Computed values

Crystal & Symmetry & Method & Remark & ΔE$_{f}$ [eV per atom] \\
\hline
ScGa$_{4}$AlP$_{6}$ & No. 156 & r²SCAN & - & -0.64 \\
SrAu$_{4}$P$_{2}$ & No. 166 & HSE06 & - & -0.28 \\
AlGa3S2Se4 & Cm & r2SCAN+D4 & doubtful: it includes the strain energy of another functional's geometry & -0.79 \\
TaPt & No. 129 & PBEsol & - & -0.62 \\
AgCNTe & No. 58 & PET-OMat-S (machine-learned potential) & - & 0.30 \\
TaW$_{3}$Mo$_{4}$ & No. 47 & SCAN+rVV10 & - & -0.08 \\
BePbS2 & Pmc21 & r²SCAN & - & -0.82 \\
CuZn$_{2}$Al & No. 119 & TM & - & -0.03 \\
Y$_{2}$IrNi$_{3}$ & No. 166 & HSE06 & doubtful: it includes the strain energy of another functional's geometry & -0.51 \\
Ba$_{2}$GeO$_{4}$ (barium orthogermanate) & No. 40 & PBEsol & - & -2.50 \\
SrMgZnN$_{2}$ & No. 107 & vdW-DF-cx & - & -0.67 \\
SnHfSi$_{2}$O$_{8}$ & No. 10 & r²SCAN & - & -2.75 \\
ordered InP$_{0.25}$As$_{0.25}$Sb$_{0.5}$ & No. 121 & LDA & - & -0.13 \\
MgCd$_{2}$ZnSO$_{3}$ & No. 6 & MACE-MPA-0 (machine-learned potential) & - & -1.46 \\
BiTeF & No. 186 & PBEsol+SOC & - & -1.07 \\
Zn$_{6}$HgS$_{6}$Se & No. 160 & WC & - & -0.70 \\